formula; symmetry; functional; formation energy from the elements [eV per atom]
monoclinic S₅TeTi₃; Cm, monoclinic; r²SCAN+D3(BJ); -1.31